| Formula | Space group | Case | Functional | Remark | Result |
|---|---|---|---|---|---|
| In4GaAs5 | R3m | neutral In vacancy (site 2 of 4), 30-atom cell, from the pure elements | WC | doubtful: it includes the strain energy of another functional's geometry | formation energy 2.80 eV |
| LaLuNbO8Ta | P2, monoclinic | - | HSE06 | doubtful: it includes the strain energy of another functional's geometry | formation energy referenced to the P2 phases of Lu2TaNbO8 and La2TaNbO8 17.56 meV per atom |
| SnSi2CGe2 | P3m1 | (11-20) surface, 5.7 Å film | PET-OMat-S (machine-learned potential) | - | surface energy per unit area 1.02 J m-2 |
| IrPtSi2 (iridium platinum silicide) | P21/m, monoclinic | - | PBE | - | D(E) averaged from about 0.2 eV below to about 0.2 eV above E_F 0.136 states/eV per atom |